First-principles data

Compound & System & Functional & Remark & Energy of segregation from the same kind of site in bulk CoSi$_{2}$ to the most stable site (negative if bound) [eV] \\
\hline
interstitial F at the Σ5 (310)[001] symmetric tilt grain boundary in fluorite CoSi2 & boundary loaded with 1.12 solute atoms per nm² & DFT-r2SCAN & not checked against measurements; a lower structure may exist & -1.48 \\